r2SCAN+rVV10 gives a surface O atom (bonded to Si, and to C of the adsorbate; 0.1 Å above the adsorbate-free surface's top heavy atom) beside reacted CO2 (inserted into a surface Si-O bond) on dehydrated a-SiO2 surface carrying free OH groups (1.4 per nm²) alongside strained, exposed Si atoms (coverage 0.69 per nm²) (remark: one small patch, and a learned potential made the glass; the surface is metastable, as it has a lower form; other products may be lower) an O-Si bond distance of 1.65 Å and a r(O_surf–C_ads) of 1.35 Å.